rutile O₂V, under uniaxial strain of +1.5% in the [110] direction, other dimensions fixed; HSE06; maximum local spin moment 1.026 μ_B